DFT results

## V3MoW (space group Cmcm)
WC results
remark: doubtful: it includes the strain energy of another functional's geometry
energy of mixing from V3W2 and V3Mo2 in the I4/mmm structure: 2.397 meV/atom